First-principles data

crystal	symmetry	method	elastic constant C$_{11}$ [GPa]	elastic constant C$_{12}$ [GPa]	elastic constant C$_{13}$ [GPa]	elastic constant C$_{33}$ [GPa]	elastic constant C$_{44}$ [GPa]	elastic constant C$_{14}$ [GPa]
γ-GaSe	R3m	r2SCAN+rVV10	105	27.1	10.4	32.5	9.9	2.7